4H-silicon carbide [P6_3mc, hexagonal], Ti_Si-F_C pair, global-minimum configuration found for each charge state / r2SCAN (remark: not checked against measurements) / trace of the relaxation volume tensor for q = +1, E_F at the VBM 7.6 Å^3 / relaxation volume for q = +1, E_F at the CBM 7.9 Å^3 / dΔE_f/dε for (001) in-plane biaxial strain (positive in tension), q = +1, ε_F = 0 at the VBM -211 meV/% / rate of change of the formation energy with uniaxial-stress tensile strain along [100], q = +1, Fermi energy at the valence band edge, lowest value over orientations -98 meV/% / max. dE_f/dε over orientations (uniaxial stress ∥ [100], tensile ε > 0, q = +1, E_F = E_VBM) -58 meV/%
germanium (Ge), Tc_Ge, global-minimum configuration found for each charge state / DD-r2SCAN / trace of the relaxation volume tensor for q = -1, E_F at the VBM -0.9 Å^3 / relaxation volume for q = -1, E_F at the CBM -8.7 Å^3 / dΔE_f/dε for (001) in-plane biaxial strain (positive in tension), q = -1, ε_F = 0 at the VBM 6 meV/% / strain coefficient of the formation energy for uniaxial stress along [110], tension positive, charge state q = -1, E_F = VBM 3 meV/%
alpha-quartz SiO2 [P3221], B on Si's site next to Mg on Si's site, in its lowest form at each charge / HSE06 (remark: not checked against measurements) / relaxation volume ΔV_rel of the 0 charge state -1.3 Å^3
aluminum arsenide (AlAs), V_As-N_As pair, most stable configuration on the diffusion path / HSE06 (remark: not checked against measurements) / trace of the relaxation volume tensor for q = -1, E_F at the VBM -58.1 Å^3 / relaxation volume for q = -1, E_F at the CBM -54.7 Å^3
HfZrO4 [Pc], Y on Zr's site next to a vacancy of O, an ordered alloy, in its lowest form at each charge / r2SCAN (remark: not checked against measurements) / trace of the relaxation volume tensor for q = +2, E_F at the VBM 5.4 Å^3 / relaxation volume for q = +2, E_F at the CBM 9.5 Å^3
corundum (aluminum oxide), Y_Al-N_O pair, global-minimum configuration found for each charge state / r2SCAN (remark: not checked against measurements) / trace of the relaxation volume tensor for q = +1, E_F at the VBM 15.8 Å^3 / relaxation volume for q = +1, E_F at the CBM 23.7 Å^3 / dΔE_f/dε for (001) in-plane biaxial strain (positive in tension), q = +1, ε_F = 0 at the VBM -327 meV/% / rate of change of the formation energy with uniaxial-stress tensile strain along [100], q = +1, Fermi energy at the valence band edge, lowest value over orientations -186 meV/% / max. dE_f/dε over orientations (uniaxial stress ∥ [100], tensile ε > 0, q = +1, E_F = E_VBM) -77 meV/%
wurtzite ZnO [P63mc], Na on Zn's site next to Si on Zn's site, in its lowest form at each charge / r2SCAN (remark: not checked against measurements) / trace of the relaxation volume tensor for q = +1, E_F at the VBM 3.4 Å^3 / relaxation volume for q = +1, E_F at the CBM 5.1 Å^3 / dΔE_f/dε for (001) in-plane biaxial strain (positive in tension), q = +1, ε_F = 0 at the VBM -70 meV/% / rate of change of the formation energy with uniaxial-stress tensile strain along [100], q = +1, Fermi energy at the valence band edge, lowest value over orientations -35 meV/% / max. dE_f/dε over orientations (uniaxial stress ∥ [100], tensile ε > 0, q = +1, E_F = E_VBM) -6 meV/%
indium(III) phosphide (InP), Pd_i, most stable configuration on the diffusion path / r2SCAN (remark: this method missed its lab check) / relaxation volume ΔV_rel of the 0 charge state 9.8 Å^3